[PBEsol] BiScAl2O6 in P21/c: mass per unit volume = 5.652 g cm⁻³, average distance from each atom to its closest neighbor = 1.848 Å, lattice parameter a = 5.201 Å, length of lattice vector b = 5.236 Å, c-axis lattice parameter = 9.965 Å, lattice angle β of the conventional cell = 119.0 °
[PBE+D3(BJ)] InAlS3 in Cm, -1% uniaxial strain along [010]: maximum first-shell bond length around indium = 2.675 Å, average strain perpendicular to the loading direction = 0.176 %
[PBE] orthorhombic In2Al2AsSb3 in Pmm2, +1.6% biaxial strain in the (100) plane: volume = 32.4 Å³ per atom
[revPBE] hexagonal ordered Ni2Si0.5Ge0.5 in P-6m2 (remark: doubtful: it includes the strain energy of another functional's geometry): E_form = -0.32 eV/atom
[PBEsol] orthorhombic ordered NiSi0.25Ge0.75 in Pmn21: volume = 12.8 Å³ per atom
[PBE] orthorhombic ZrHf2TiO8 in C222: volume = 13.6 Å³ per atom
[PBE0] cubic K3Bi in Fm-3m: calculated E_g = 1.39 eV
[HSE06@PBE] BiBr in C2/m: calculated minimum direct band gap = 1.128 eV